Computed values

## rhombohedral AlLaO₃, complex formed by a Hf substitutional on Al and a Sr substitutional on La, lowest-energy configuration for each charge state
HSE results
remark: rough, as the host's stress is far from linear; the supercell may bias an open shell's anisotropy; a charge isn't stable at this strain; not checked against measurements
transition level above the valence band top at -1% strain under uniaxial stress along [100] in the most favourable orientation (+2/+1): -0.059 eV